First-principles data

| formula | system | theory | remark | quadrupole coupling C_Q of ¹⁷O [MHz] | field-gradient asymmetry η |
|---|---|---|---|---|---|
| amorphous InGaZnO4 with a low mass density of 5.53 g cm⁻³ | O atom (bonded to 3 Ga; 3.96 Å from the defect) at interstitial H (charge -1; as a hydroxyl; nearest metals Zn at 2.4 Å, Zn at 2.6 Å, In at 2.8 Å, Zn at 3.2 Å and In at 3.3 Å) | DFT (r2SCAN) | such values missed their lab check; a learned potential made the glass; metals trap two of the electrons, and in HSE06 such forms are almost never as stable as charge +1 | 5.35 | 0.16 |